Computed values

Formula	Symmetry	Case	Theory	Remark	Result
CaLaSe2	P4/mmm	-1.5% biaxial strain in the (001) plane	v2-sregTM	-	DOS near EF (about ±0.2 eV) 0.338 states/eV per atom; ⟨vF⟩ 7.164 10⁵ m/s
ordered Ta0.5Nb0.5ZrTi2As2	Amm2, no. 38	-	DFT-r2SCAN	-	DOS near EF (about ±0.4 eV) 0.612 states/eV per atom
Cu2AlF5	Immm	-	DFT-PBEsol	-	atomic volume 10.9 Å3/atom
C50H60N4S2	P-1, no. 2	at 2 GPa	r2SCAN+D3(BJ)	doubtful: two programs disagree under rVV10	relative volume variation -11.22 %
indium yttrium aluminum nitride InYAl2N4	P3m1, no. 156	-3% biaxial strain in the (0001) plane	GW (G₀W₀@PBEsol)	-	calculated energy band gap 2.19 eV
KFeO3	Pm-3m	on the lattice of KOsO3	DFT-r2SCAN	-	DOS near EF (about ±0.2 eV) 0.355 states/eV per atom; spin polarization ratio near the Fermi energy -53.17 %; isotropic shear modulus μ (Hill approximation) 78.57 GPa; Hill Young's modulus EH 183.5 GPa; elastic constant C11 191.4 GPa; elastic constant C44 81.43 GPa
Zn-Rh-Al compound Zn2RhAl3	R-3m, no. 166	at 10 GPa	DFT-r2SCAN	-	lattice parameter a 5.061 angstrom; c-axis lattice parameter 11.55 angstrom; mass density 6.115 g/cm3; mean NN distance 2.545 angstrom; average of the 16 shortest interatomic distances from the Zn site 2.933 angstrom
niobium telluride Nb3Te5	P1, no. 1	-	DFT-r2SCAN	-	calculated energy band gap 0.00 eV
hafnium titanium telluride HfTi2Te6	P-31m, no. 162	+1.2% biaxial strain in the (0001) plane	rev-vdW-DF2	-	strain energy 1.855 meV/atom; mean in-plane stress σ∥ (positive = tensile) 1.032 GPa
CsScTe2	P63/mmc	-	DFT-HSE06	-	CBM effective mass 0.52 mₑ
Li4Ge2S5O	Cm	-	RS-DDH+SOC	-	calculated energy band gap 2.20 eV
yttrium niobium oxide Y3NbO7	Cmcm, no. 63	+0.8% biaxial strain in the (001) plane	GW (G₀W₀@r2SCAN)	-	calculated energy band gap 4.77 eV